Computed values

## the reaction cyclo[C(CCH)CHCHCHCHCH]* → cyclo[C(CCH)CCHCHCHCH]* + H* on Mo(110)
RPBE//rev-vdW-DF2 results
E$_{TS}$ − E$_{IS}$, with the adsorbed reactant as initial state: 1.06 eV
E$_{TS}$ − E(gas-phase reactant): -2.44 eV